Calculated properties

Ge dangling bond (backed by two Ge and one Si) with added H near the interface of SiO2 on relaxed Si0.25Ge0.75(001), Si0.25Ge0.75 side of interface 2, d = 0.5 Å
functional: HISS
remark: one site in one model; shallow levels aren't counted; a lower structure may be missing
lowest-energy charge state over the entire Si0.25Ge0.75 bandgap: 0.00 e